tetragonal Pd₂AuZn₃ in P4/mmm | PBEsol | lowest Γ-point phonon frequency excluding acoustic modes (imaginary reported as negative): 61.74 cm⁻¹
tetragonal SrHfPt₂ in P4/mmm | SevenNet-l3i5 (machine-learned potential) | lowest Γ-point phonon frequency excluding acoustic modes (imaginary reported as negative): 52.53 cm⁻¹